DFT results

ordered Ba0.75Sr0.25C2 (C2) was studied in DFT (LDA), where its E_f equals 0.20 eV per atom.